Calculated properties

| formula | space group | theory | remark | ΔHf [eV per atom] |
|---|---|---|---|---|
| PbSi2N4 | I-42d, tetragonal | DFT-PBE | doubtful | -0.19 |
| NbSnS3Se | P3m1, trigonal | PBE+D3(BJ) | - | -0.71 |
| Cu3Co2Ni3 | P-4m2, tetragonal | PET-OMat-S (machine-learned potential) | - | 0.09 |
| Nb5Te4 | I4/m, tetragonal | DFT (LDA) | doubtful: it includes the strain energy of another functional's geometry | -0.41 |
| Ag2CoAl | Fm-3m, cubic | DFT-PBE | - | 0.17 |
| BaSc2Si2O8 | P-3, trigonal | DFT-PBE | doubtful: it includes the strain energy of another functional's geometry | -3.13 |
| Pd5RuGe3 | Amm2, orthorhombic | DFT-PBEsol | - | -0.45 |
| TaCoC | Pmma, orthorhombic | DFT-PBE | - | -0.10 |